Ti3Sn (space group Pm-3m) ((001) biaxial strain, ε_∥ = +1.6%, ε_⊥ = 0) was studied in r2SCAN meta-GGA (remark: without LO-TO splitting), where its highest zone-center phonon frequency equals 245 cm⁻¹.

Within r2SCAN meta-GGA, Al2W5 (space group R-3m) (remark: without LO-TO splitting) is found to have a highest zone-center phonon frequency of 324 cm⁻¹.

Within PET-MAD-S 1.6 (machine-learned potential), BeZnSi2As4 (space group I-4) (remark: without LO-TO splitting) is found to have a highest zone-center phonon frequency of 516 cm⁻¹.

SrRhZnAl2 (space group I4mm) was studied in PET-OMat-S (machine-learned potential) (remark: without LO-TO splitting), where its highest zone-center phonon frequency equals 291 cm⁻¹.